Compound  Space group  System  Theory  Surface energy γ [J m⁻²]
InSnI3  C2/m  (110) surface, 12.9 Å film  r2SCAN  0.11